Formula	System	Functional	Remark	Quadrupole coupling C_Q of ¹⁷O [MHz]
amorphous InGaZnO4 quenched at 3 K/ps	O atom (bonded to 1 In and 2 Zn; 2.99 Å from the defect) at interstitial H (charge -1; as H on metal; nearest metals Zn at 1.8 Å, In at 2.0 Å, In at 2.4 Å, Ga at 2.7 Å and Ga at 2.7 Å)	HSE06 on r2SCAN geometries	such values missed their lab check; a learned potential made the glass; usually not the lowest form at this charge	3.86